DFT results

Compound, Symmetry, Case, Theory, Calculated widest gap near the Fermi level [eV], Calculated gap between filled and empty levels [eV]
La₃CuSiS₇, No. 173, "In(Si) center, 1 in every 4 substituted", DFT-HSE06, 2.664, 0.000